Calculated properties

[r2SCAN] Ta2O5 in C2/m, No. 12, +1% biaxial strain in the (100) plane: maximum first-shell bond length around tantalum = 2.081 Å, strain perpendicular to the (100) plane = -0.552 %